Simulation summary

| formula | space group | case | functional | remark | result |
|---|---|---|---|---|---|
| W/o-Hf₀.₅Zr₀.₅O₂/W stack in short circuit ((001)-oriented Pca2_1 film, (110)-oriented metal) | - | 8 cation planes thick, ordered alloy, bcc W strained to fit the film, abrupt single-domain model, polarization counted from cubic fluorite, with 1/2 O removed and 1/2 N added for each outermost cation at its top interface, polarized away from the top interface | LDA on r2SCAN+rVV10 geometries | the same calculation in HSE06 missed its lab check | electron barrier height for polarization directed away from the interface 1.36 eV; electron barrier height for polarization directed toward the interface 1.54 eV; E_F − E_V at the interface that the polarisation points away from 2.65 eV; hole SBH at the interface on the head side of the polarization vector 2.47 eV |
| amorphous MoO₃ with an OH density of 4.1 nm⁻², as a model of native Mo oxide | - | reaction [C2H3O2]* + HfCl4 → Cl* + [C2H3O2]HfCl3* at a full inhibitor layer of acetic acid (bound by AcOH + OH* → C2H3O2* + H2O; 4.1 per nm²), surface cell area 1.46 nm² | optB88-vdW//r2SCAN+rVV10 | not checked against measurements; a surface atom is drawn up, over an unknown barrier; in the adsorbed product the ligand only bridges to the surface; one patch of a glass that a learned potential made; other bonds change too; the reference layer relaxed to a lower form | reaction energy from the separated reactants to the adsorbed products -1.08 eV |
| SiCl3OC(CH3)(CHC(CH3)(O)) adsorbed on Si-terminated MnP-type RhSi(011) (axes b < a < c) | - | - | r2SCAN+rVV10//rev-vdW-DF2 | the same calculation in rev-vdW-DF2 missed its lab check; a lower, chelated state may have been missed | E_ads (negative if bound) -2.40 eV; formation energy referenced to gas-phase CH₄, H₂O, SiH₄, HCl and H₂ 0.63 eV |
| wurtzite Al₀.₆₇Sc₀.₃₃N doped with 8.33% La on the cation sites | - | (0001) layer biaxially strained by -1%, one quasi-random Al₂₈Sc₁₆La₄N₄₈ structure, one polar domain | r2SCAN+rVV10 | this method missed its lab check | effective piezoelectric coefficient d33,f of a clamped film along the film normal 9.50 pm/V |
| amorphous multicomponent oxide with In, Ga and Zn cations in a mole ratio of 3:1:2 | - | O atom (bonded to 2 In and 1 Zn at 1.91 to 2.06 Å), quenched structure 6, no defects | HSE06 on r2SCAN geometries | such values missed their lab check; a learned potential made the glass | nuclear quadrupole coupling constant C_Q of ¹⁷O 5.47 MHz |
| Ta | Im3̄m | (7 7 2̄) surface plane, miscut from (110), without reconstruction | LDA on rescaled PBEsol geometries | not checked against measurements | γ_surf 2.87 J/m² |
| gas-phase dissociative ionization e⁻ + TiF4(PMe3) → TiF4⁺ + PMe3 + 2 e⁻ | - | - | B2GP-PLYP-D3(BJ)//ωB97X-D3(BJ) | not checked against measurements | thermodynamic threshold (T = 0 K) 15.16 eV |
| the reaction RuCl(CO)3* → RuCl(CO)2* + CO* on Al-terminated RuAl(100) | - | - | optB88-vdW//rev-vdW-DF2 | the same calculation in rev-vdW-DF2 missed its lab check; the saddle has no imaginary mode on a rigid slab | activation barrier relative to the adsorbed reactant 0.53 eV |
| amorphous InGaZnO₄ cooled from the melt at 3 K/ps | - | Zn atom (bonded to 4 O; to 5 O without the defect; 2.53 Å from the defect) at an O vacancy holding two H (charge +2; as one H on metal and a hydroxyl; the missing O was bonded to 1 In, 1 Ga and 1 Zn; nearest metals In at 2.0 Å, Ga at 2.0 Å, Zn at 2.5 Å, Zn at 2.9 Å and Ga at 2.9 Å) | HSE06 on r2SCAN geometries | such values missed their lab check; a learned potential made the glass | C_Q(⁶⁷Zn) 17.3 MHz |
| clean (100) surface of TiN | - | reaction GaCl3 → GaCl2* + Cl*, 1.16 nm² supercell, gas pressure 10 Pa | transition-state theory on r2SCAN+rVV10 | this method missed its lab check on sticking probabilities; a higher saddle may lie on the way; other bonds change too; the adsorbed molecule has a nearly broken bond; the product can fall back, so it assumes a further step that takes 1 s; the saddle may be that of another motion | log10(net TOF / s⁻¹) at 150 °C, without competing reactions 1.0; log10(net TOF / s⁻¹) at 250 °C, without competing reactions 0.8; log10(net TOF / s⁻¹) at 350 °C, without competing reactions 0.6; log10(net TOF / s⁻¹) at 450 °C, without competing reactions 0.5 |
| reaction Ru(Me-amd)2(CO)2(g) + 8 O3(g) → Ru(s) + 4 CO2(g) + 4 HCN(g) + 2 CO(g) + 7 H2(g) + 8 O2(g) | - | Me-amd: N,N'-dimethylacetamidinate | CCSD(T) with measured sublimation enthalpies | - | ΔH_298K for the reaction -22.38 eV |
| otherwise clean In0.5Ga0.5As(110) | - | reaction CH3* + H* → CH4(g) (recombinative desorption) at two bonded surface atoms (Ga-CH3 and As-H), 1.46 nm² cell | r2SCAN+rVV10 | one random arrangement of the alloy | zero-point correction to the activation barrier -0.07 eV; ΔE_ZPE of the reaction, with the products at infinite separation 0.04 eV |
| aqueous-phase reaction of HCl with GeH(GeH₃)₂–OH (germanium cluster model) that breaks the Ge–O bond | - | associative route in 1 M pre-associated etchant with 3 extra explicit solvent waters, an alternative to the lowest-lying route located | ωB97M-V/C-PCM//B3LYP-D4 | this method missed its lab check; rough, as a constrained structure stands in for a saddle | ΔG‡(25 °C, largest rise from reactants or any earlier minimum) 34.1 kJ/mol |
| gas-phase dissociative ionization e⁻ + MoCpF2 → MoF2⁺ + Cp + 2 e⁻ | - | - | ωB97M-V//ωB97X-D3(BJ) | not checked against measurements; a ground state's spin is unsure | thermodynamic threshold (T = 0 K) 12.24 eV |
| PtAl2 | Fm-3m | H trapped at a vacancy of Al, H next to 1 Pt and 1 Al | RPBE on rescaled r2SCAN geometries | not checked against measurements | binding energy of interstitial hydrogen to the vacancy excluding ZPE (positive for attraction) 0.51 eV; H–vacancy binding energy (relative to interstitial H, positive for attraction, with r2SCAN ZPE correction) 0.52 eV |
| Pca2_1 ZrO₂ (111) slab in vacuum (5 cation layers) | - | P ∥ c, 2 H₂O(ads) per face and 1 H⁺ transferred (+ face → − face) per 46 Å² cell | one-shot HSE06 on r2SCAN+rVV10 orbitals and geometries | not checked against measurements; sensitive to the arrangement of H; the k-mesh can miss a band edge | ionization potential E_vac − E_VBM at the positively polarized surface 6.93 eV; IP (P⁻ surface) 7.40 eV; P+ surface electron affinity 1.33 eV; depth of the conduction band minimum below the vacuum level of the negative polar face 1.80 eV; calculated VBM–CBM gap (counting any surface states) 5.60 eV |
| (1̄11) twin grain boundary in monoclinic HfO₂ | - | - | DFT-r2SCAN | from thin grains and few k-points, so it can be tenths of an eV off; the two grains' band edges are offset, which narrows the gap | E_HO − E_VBM(bulk) -0.01 eV; energy of the lowest empty state relative to the bulk conduction-band edge 0.11 eV |
| Ir–O bond scission of IrO* to Ir* + O* over Ir(111) | - | - | optB88-vdW//rev-vdW-DF2 | the same calculation in rev-vdW-DF2 missed its lab check; a much lower path may exist | activation barrier relative to the adsorbed reactant 1.69 eV |
| gaseous MoH(CO)4⁻ | - | singlet, anion of: tetracarbonylhydridomolybdenum | ωB97X-D3(BJ) | - | Mo partial atomic charge (Hirshfeld) 0.15 e; H partial atomic charge (Hirshfeld) -0.24 e; least positive Hirshfeld partial charge among the CO ligands -0.27 e; most positive carbonyl ligand charge (Hirshfeld) -0.18 e |
| gaseous Te(NH2) | - | name: amidotellurium | ωB97X-D3(BJ) | - | harmonic normal-mode frequency no. 1 of 6 counted from the lowest 263 1/cm; harmonic normal-mode frequency no. 2 of 6 counted from the lowest 703 1/cm; harmonic normal-mode frequency no. 3 of 6 counted from the lowest 874 1/cm; harmonic normal-mode frequency no. 4 of 6 counted from the lowest 1574 1/cm; harmonic normal-mode frequency no. 5 of 6 counted from the lowest 3611 1/cm; harmonic normal-mode frequency no. 6 of 6 counted from the lowest 3730 1/cm |
| cyclo[CH(SiCl₃)CHCHCHCH](ad) → C5H5(ad) + SiCl₃(ad) reaction on the Si termination of TiSi(210) (unit cell with b < c < a) | - | - | harmonic transition-state theory on RPBE//rev-vdW-DF2 | - | log10 of the reverse rate coefficient in s⁻¹ per surface site at 300 °C, for unit coverages of the reacting species -8.9; log10 of the reaction probability per incident gas molecule at 300 °C -18.5 |
| missing oxygen atom in amorphous In-Ga-Zn oxide with In, Ga and Zn in the atomic ratio 1:3:6 | - | 154-atom supercell, sample 2, E_F at the CBM, referenced to ½O₂ | HISS | a learned potential made the glass; not checked against measurements; corrected for the glass's own relaxation | sum of the lowest formation energy and the long-range migration barrier, charge +2 5.23 eV |
| SiMe3F adsorbed on bare CoSi2(111), ending in a Si-Co-Si trilayer | - | non-dissociative adsorption, θ = 0.91 nm⁻² | rev-vdW-DF2 | not checked against measurements | adsorption energy E_ads (negative = exothermic) -0.34 eV |
| tungsten silicide WSi₂ | - | step running along the [11̄1] direction on the (110) facet, C11b structure, unreconstructed, one layer high, from the vicinal (2 1 -1) surface with terraces 5.9 Å wide, second lowest-energy edge termination in PBEsol at midway chemical potentials, whose least coordinated atom is Si with 5 neighbours, with 1 more Si atom per period than the crystal and its terraces would have | LDA on rescaled PBEsol geometries | the same calculation in r2SCAN+rVV10 missed its lab check | ledge energy per edge period with μ at the mean of its pure-element bounds 541 meV; step formation energy β per unit length (chemical potentials halfway between the elemental limits) 120.1 meV/Å; step formation energy per period in the W-rich limit (μ_W of pure W) 865 meV; step formation energy per period in the Si-rich limit (μ_Si of pure Si) 217 meV |